Calculated properties

Within r2SCAN-L, Hf2TaV3N6 (R32, rhombohedral) (remark: doubtful: it includes the strain energy of another functional's geometry) is found to have an energy of formation of -1.29 eV per atom.
MgLaPt2P2 (P-3m1, trigonal) was studied in GGA-PBEsol, where its energy of formation equals -1.07 eV per atom.